First-principles data

At the PET-OMAD-S (machine-learned potential) level, WTaSi2 [P-6m2] shows a formation energy of -0.25 eV/atom.
According to r²SCAN, BaSnSeTe [Pmm2] has a formation energy of -1.23 eV/atom.
At the PET-MAD-S 1.6 (machine-learned potential) level, ordered GaP0.4As0.2Sb0.4 [R3m] shows a formation energy of -0.33 eV/atom.
According to r²SCAN, CaInO6I [P312] has a formation energy of -1.54 eV/atom.
At the PET-MAD-S 1.6 (machine-learned potential) level, Y4NS3 [I4/mmm] shows a formation energy of -2.13 eV/atom.
According to PET-OMAD-S (machine-learned potential), Ag2CdSnS2Se2 [Fmm2] has a formation energy of -0.32 eV/atom.
According to mBEEF, Zn4SSe2Te [Pmm2] (remark: doubtful: it includes the strain energy of another functional's geometry) has a formation energy of -0.69 eV/atom.
According to WC, ordered Nb2In0.5Ga0.5C [P-6m2] (remark: doubtful: it includes the strain energy of another functional's geometry) has a formation energy of -0.56 eV/atom.
At the BEEF-vdW level, SrCaZnBi2 [Cmc21] shows a formation energy of -0.68 eV/atom.
According to MACE-MPA-0 (machine-learned potential), ordered Rb0.25K0.75NaS [I4mm] has a formation energy of -1.08 eV/atom.
According to SevenNet-0+D3(BJ) (machine-learned potential), LiNa2BiCl6 [R3] has a formation energy of -1.66 eV/atom.
According to SevenNet-0+D3(BJ) (machine-learned potential), ordered Cs0.5K0.5HI2 [I422] has a formation energy of -0.98 eV/atom.
At the rVV10 level, Al4Te2SeS [R3m] shows a formation energy of -0.57 eV/atom.
According to LDA, In8Bi3P5 [I-4m2] (remark: doubtful: it includes the strain energy of another functional's geometry) has a formation energy of -0.05 eV/atom.
According to LDA, BiSbTe2S [P2/m] has a formation energy of -0.26 eV/atom.
According to r²SCAN, AlBiO4 [P3121] has a formation energy of -1.63 eV/atom.